DFT results

compound, space group, system, functional, E_vac − E_CBM [eV]
wurtzite lithium chloride, -, "(10-10) facet, 13.6 Å film", r2SCAN, 1.37
GaAlN2, P3m1, "(11-20) surface, 9.4 Å film", PBE, 3.43